Computed values

| crystal | symmetry | system | method | result |
|---|---|---|---|---|
| BaCaCuAl | R3m | neutral Ca-on-Ba antisite, 28-atom cell | hybrid DFT (HSE06) | mean density of states in a window of roughly ±0.4 eV centred on EF 0.717 states/eV per atom |
| SnRh3 | Pm-3m, No. 221 | point defect Zn_Sn, 11.1% Zn substitution | rMS-RPBEl | mean density of states in a window of roughly ±0.4 eV centred on EF 1.010 states/eV per atom |
| U3Ga5 | Cmmm | - | DFT (r2SCAN) | mean density of states in a window of roughly ±0.4 eV centred on EF 1.423 states/eV per atom; G_Hill 53.81 GPa; Young's modulus (Voigt–Reuss–Hill average) 140.8 GPa; Poisson's ratio (Hill) 0.308 |
| Al2Nb2Hf | P4/mbm, No. 127 | point defect Si_Al, 1 in every 12 substituted | DFT-PBEsol | mean density of states in a window of roughly ±0.4 eV centred on EF 0.611 states/eV per atom |